crystal & symmetry & theory & result \\
\hline
AcCu3Cs2F12 & No. 166 & hybrid DFT (HSE06) & calculated band-gap energy 0.0 eV \\
Ba4Ga2O & P21/m & r2SCAN+rVV10 & occupation n_2p per O atom 5.2; band center ε_2p − EF of occupied O states -3.90 eV \\